Computed values

## (101)-oriented α-cristobalite SiO2 with 4.9 × 10¹⁴ surface Si-CH3 groups/cm², O atom (in CO2; bonded to C, and to Si of the surface) of reacted CO2 (turned into C2H3O2 (with CH3 from the slab, on Si)), θ = 0.61 nm⁻²
r2SCAN+rVV10 results
remark: other products may be lower
bond length O-C: 1.36 Å
bond length O-Si (to the surface): 1.67 Å
height above the adsorbate-free surface's top heavy atom: -0.7 Å